According to PBEsol, In$_{2}$STe$_{2}$ (Imm2) (remark: without LO-TO splitting) has a highest-frequency Γ mode without LO–TO splitting of 317 1/cm.